{"compound": "Ga3AlN4", "space_group": "Pm", "method": "HSE06 with spin-orbit coupling where it matters, averaged at 300 K, over all directions", "avg. mh* at the HSE06 level [m0]": 1.41}